Computed values

| Compound | Case | Theory | Remark | Stable charge with the Fermi level at the VBM of amorphous In2O3 [e] | Stable charge with the Fermi level at the CBM of amorphous In2O3 [e] |
|---|---|---|---|---|---|
| single oxygen vacancy with an added NH unit near the amorphous HfO$_2$/amorphous In$_2$O$_3$ heterointerface | d$_{int}$ = 5.4 Å (in a-HfO$_2$, from interface #1) | DFT-r2SCAN | one site in one model; shallow levels aren't counted; the passivant doesn't stay bonded at the defect; a nearby site is lower; a lower state of another sort isn't counted; includes a wider rearrangement of the stack | 4 | 0.00 |